amorphous SiO2 with 4.1 OH per nm², reaction O-H* + Ta(NtBu)(NMe2)3 → O-Ta(NtBu)(NMe2)2* + HNMe2 (Ta(NtBu)(NMe2)3 = (tert-butylimido)tris(dimethylamido)tantalum) at a full inhibitor layer of (dimethylamino)trimethylsilane (bound by SiMe3(NMe2) + H* → SiC3H9* + C2H7N; 2.8 per nm²), less one molecule per cell,, 1.45 nm² cell, gas at 10 Pa
functional: transition-state theory on rev-vdW-DF2//r2SCAN+rVV10
remark: not checked against measurements; includes a rearrangement of the surface; one patch of a glass that a learned potential made; the slab has a lower form; with estimated vibrations
log10 of net reaction events per site per second at 150 °C, disregarding competing reactions: 3.2
log10 of net reaction events per site per second at 250 °C, disregarding competing reactions: 1.9
log10 of net reaction events per site per second at 350 °C, disregarding competing reactions: 1.0

amorphous HfO2 surface with OH groups at a density of 6.7 nm⁻², following the adsorption step Ru(DMBD)(CO)3 → Ru(DMBD)(CO)2* + CO, reaction Ru(dmbd)(CO)2* + H2 → Ru(dmbd)(CO)2(H2) (which leaves the surface), cell footprint 1.19 nm², gas pressure set to 10 Pa
functional: transition-state theory on rev-vdW-DF2//r2SCAN+rVV10
remark: not checked against measurements; one patch of a glass that a learned potential made; the precursor's own reaction is doubtful
log10 of net reaction events per site per second at 150 °C, disregarding competing reactions: -3.1
log10 of net reaction events per site per second at 250 °C, disregarding competing reactions: -1.7
log10 of net reaction events per site per second at 350 °C, disregarding competing reactions: -0.7
log10 of net reaction events per site per second at 450 °C, disregarding competing reactions: 0.0